HISS+SOC predicts that MoWNb(110) surface (space group C2/m) (7.8 Å thick film) has a N(E) within ~0.2 eV of E_F of 0.588 states/eV per atom.

DFT-PBEsol predicts that Zr2BN (space group Cmcm) has a N(E) within ~0.2 eV of E_F of 0.282 states/eV per atom.